Simulation summary

1. C (space group Fd-3m), Sn on C's site next to interstitial C, charge +1, Cs symmetry: RPBE at r²SCAN's lattice (remark: the defect has a further local mode, which wasn't calculated) average distance between the defect C atom and 2 neighboring C atoms 1.331 angstrom